DFT results

At the r²SCAN + T-matrix and Boltzmann transport level, the P$_\text{N}$ defect in aluminium nitride (uncharged defects at 1E20/cm3, 300 K, relaxation-time approx.) (remark: this method missed its lab check) shows a frequency below which phonons contribute 50% of κ$_{L}$ of 3.4 THz and a Λ$_{ph}$ at 50% cumulative κ$_{ph}$ of 520 nm.
At the CCSD(T)//ωB97X-D3(BJ) level, gas-phase Ge(NH$_{2}$)⁺ production via e⁻ + Ge(NH$_{2}$)$_{2}$ → Ge(NH$_{2}$)⁺ + NH$_{2}$ + 2e⁻ (remark: not checked against measurements) shows a thermodynamic threshold energy at 0 K of 10.45 eV.
At the r²SCAN+rVV10 level, the perovskite modification of SrTiO$_{3}$ (biaxially strained (111) film, ε = -0.5%, space group P$\bar{1}$, pseudo-cubic frame with a ≤ b ≤ c) (remark: this method missed its lab check; functionals disagree on whether it's polar; its symmetry isn't settled; r2SCAN+rVV10 missed a lab check of how strain shifts anatase's soft mode; omits the quantum motion that keeps real SrTiO3 non-polar) shows a frequency of the a-polarised soft phonon of 12 cm⁻¹, a soft-mode frequency along the b axis of 12 cm⁻¹, a wavenumber of the soft transverse optical phonon polarised along c of 12 cm⁻¹, a soft-mode fraction of the ionic dielectric constant along a of 0.83, a fractional soft-mode contribution to ε$_{ion}$ along b of 0.89 and a Δε$_{soft}$/ε$_{ion}$ along c of 0.30.
According to r²SCAN+rVV10, SiHCl$_{3}$ on Si$_{0.5}$Ge$_{0.5}$(100)-(2×1):H, one H on every dimer atom (intact molecule, surface coverage 0.82 nm^-2) (remark: one random arrangement of the alloy) has an adsorption-induced deformation energy of the surface of 0.01 eV, a deformation energy of the adsorbate of 0.00 eV, an adsorbate-surface interaction energy relative to the deformed fragments of -0.32 eV, a ΔE$_{c}$,nl on adsorption (nonlocal dispersion term) of -0.25 eV, a ΔZPVE upon adsorption of 0.01 eV and an ω$_{max}$ of the adsorbate (harmonic) of 2276 cm⁻¹.
At the RPBE//rev-vdW-DF2 level, CH$_{3}$CH$_{2}$CHC* on Ir(111) (remark: the same calculation in rev-vdW-DF2 missed its lab check) shows a formation energy relative to CH$_{4}$(g) and H$_{2}$(g) of 3.63 eV.
According to DD-PBE0 on HSE06 geometries, a C$_\text{Si}$-B$_\text{Si}$ pair in quartz (silicon dioxide) (P3$_{2}$21, #154) (charge 0, spin 1/2, about C1 symmetry, nucleus: O with 1 Si at 1.66 Å, with the most spin) has a ¹⁷O Fermi contact term of -47.3 MHz, an anisotropic ¹⁷O hyperfine coupling constant b (A∥ = a + 2b) of -137 MHz, a ¹⁷O C$_{Q}$ of -16.2 MHz and a spin-up minus spin-down electron count in the atom's Voronoi cell of 0.955 electrons.
According to r²SCAN+rVV10, wurtzite GaN with Ca on 4.17% of the cation sites and Hf on 4.17% of the cation sites (stress-free, one quasi-random Ga44Ca2Hf2N48 cell) has an effective coordination of Ga atoms of 4.0, an average bond length of Ga of 1.949 Å, an effective coordination of Ca atoms of 4.0, an average bond length of Ca of 2.243 Å, an effective coordination of Hf atoms of 4.0 and an average bond length of Hf of 2.039 Å.
At the r²SCAN+rVV10 level, SF$_{6}$ adsorption on Si(100)-2×1 with a single H on each atom of every dimer (intact molecule, surface coverage 0.85 nm^-2) (remark: at best metastable, as a reacted form is lower in r2SCAN+rVV10) shows a total Bader charge summed over the adsorbate atoms, net of nuclear charge of -0.04 e and an E$_{vac}$(after adsorption) − E$_{vac}$(before adsorption) of -0.04 eV.
According to LDA, tetragonal (P42/nmc) HfO2 with N on 9.38% of the anion sites and compensating vacancies on 4.69% of the O sites (stress-free, Hf32O55N6 cell) (remark: not checked against measurements) has a calculated band gap (counting any defect levels) of 3.5 eV.
According to PBEsol, Ru_6 cluster on the clean TaC(100) surface (most favorable adsorption geometry found, cluster unreacted with the surface) (remark: the same calculation in r2SCAN+rVV10 missed its lab check; a larger cell may hold a lower, longer shape) has a binding energy per atom relative to isolated adatoms (positive = bound) of 0.92 eV, a binding energy of one atom to the rest of the adsorbed cluster, relative to an isolated adatom (positive if bound) of 1.36 eV, a formation energy per atom with respect to bulk metal of 1.18 eV, an E$_{b}$ = (E$_{slab}$ + n E$_{atom}$ − E$_{cluster}$/slab)/n of 6.59 eV, an energy cost of dividing into two surface-bound clusters with 4 and 2 atoms of 1.34 eV and an energy cost of dividing into two surface-bound clusters with 3 and 3 atoms of 1.41 eV.
At the r²SCAN+rVV10 level, silicon-doped tetragonal-phase HfO$_{2}$ (P42/nmc), doping level 6.25% of cation sites (zero pressure, one Hf$_{30}$Si$_{2}$O$_{64}$ SQS) (remark: the tetragonal cell is distorted, and is tetragonal only on average) shows an effective coordination of Si atoms of 4.0, an average bond length of Si of 1.672 Å, an effective coordination of Hf atoms of 6.5, an average bond length of Hf of 2.123 Å, an effective coordination of O atoms of 3.0 and an average bond length of O of 2.065 Å.
At the HSE06 level, a v$_\text{Ga}$-B$_\text{Ga}$ pair in gallium(III) nitride (charge -1, spin 1, about C1 symmetry, nucleus: Ga with 4 N at 1.92 to 1.95 Å, 3.98 Å from the atom with the most spin) (remark: the sign means little, as η is near 1) shows a nuclear quadrupole coupling constant (NQCC) of gallium-69 of -9.82 MHz and a η of 0.92.
According to r2SCAN, the Si$_\text{N}$ defect in β-trisilicon tetranitride (charge -1, on the N site with 3 Si at 1.73 to 1.74 Å, atom: N with 3 Si at 1.69 to 1.77 Å, 2.8 Å from the defect) has a N Bader charge q (ground state) of -2.31 e and a change in N Bader charge relative to the perfect crystal of 0.00 e.
According to LAK on r²SCAN geometries, an O atom (bonded to 1 In, 1 Ga and 1 Zn; 2.98 Å from the defect) at an O vacancy holding one H (charge -1; as H on metal; the missing O was bonded to 2 In, 1 Ga and 1 Zn; nearest metals Zn at 1.9 Å, Ga at 2.0 Å, In at 2.6 Å, In at 2.8 Å and Ga at 3.2 Å) in low-density amorphous structure of InGaZnO$_{4}$ at 5.53 grams per cubic centimetre (remark: such values missed their lab check; a learned potential made the glass; metals trap two of the electrons, and in HSE06 such forms are almost never as stable as charge +1) has an electric quadrupole coupling constant C_Q of the O-17 nucleus of 5.09 MHz.
According to LDA, polar orthorhombic (Pca21) HfO$_{2}$ with Zr on 50% of the cation sites (zero pressure, single Hf$_{16}$Zr$_{16}$O$_{64}$ SQS realization, uniform (no nucleation or domain walls) switching via Pbcm with through-plane O displacement past the cations) (remark: the same calculation in r2SCAN+rVV10 missed its lab check; real films switch at far lower fields) has an intrinsic coercive field from the maximum slope of the switching path, forward of 16.1 MV/cm and a backward intrinsic coercive field (maximum-slope estimate from the switching path) of 16.1 MV/cm.
According to r²SCAN+rVV10, the reaction [C2H5O]* + Mo(NtBu)2(NMe2)2 → NMe2* + [C2H5O]Mo(NtBu)2(NMe2) (Mo(NtBu)2(NMe2)2 = bis(tert-butylimido)bis(dimethylamido)molybdenum) at a full inhibitor layer of ethanol (bound by EtOH → C2H5O* + ½ H2; 5.9 per nm²), less one molecule per cell, on bare Mo(110) (1.54 nm² cell) (remark: an unconfirmed saddle; the reference layer relaxed to a lower form) has a net Bader charge of the reacting O atom at the TS of -1.17 e and a net Bader charge of the reacting N atom at the TS of -1.11 e.